Simulation summary

According to HSE06, the (La<sub>Hf</sub> + Ti<sub>Hf</sub>) complex in ordered Hf<sub>0.5</sub>Zr<sub>0.5</sub>O<sub>2</sub> (Pc, monoclinic) (ordered phase of the alloy, minimum-energy defect configuration at each q) (remark: the pair may not be bound; the supercell may bias an open shell's anisotropy; not checked against measurements) has a change in formation energy at a hydrostatic volume change of -1.5% (charge -3, Fermi level at the valence band top) of 375 meV, a change in formation energy at a hydrostatic volume change of +1.5% (charge -3, Fermi level at the valence band top) of -356 meV, a change in formation energy at -2% biaxial strain in the (001) plane (charge -3, Fermi level at the valence band top) of 385 meV, a change in formation energy at -1% strain under uniaxial stress along [100] (charge -3, Fermi level at the valence band top) of 7 meV and a change in formation energy at +1% strain under uniaxial stress along [100] (charge -3, Fermi level at the valence band top) of -10 meV.
According to HSE06, the (Be<sub>Si</sub> + Ga<sub>Si</sub>) complex in 4H-SiC (P6<sub>3</sub>mc, hexagonal) (global-minimum configuration found for each charge state) (remark: the spin is unsure; not checked against measurements) has a change in formation energy at a hydrostatic volume change of -1.5% (charge -1, Fermi level at the valence band top) of 78 meV, a change in formation energy at a hydrostatic volume change of +1.5% (charge -1, Fermi level at the valence band top) of -85 meV, a change in formation energy at +2% biaxial strain in the (001) plane (charge -1, Fermi level at the valence band top) of -238 meV, a change in formation energy at -1% strain under uniaxial stress along [100] in the most favourable orientation (charge -1, Fermi level at the valence band top) of -165 meV and a change in formation energy at +1% strain under uniaxial stress along [100] in the most favourable orientation (charge -1, Fermi level at the valence band top) of -108 meV.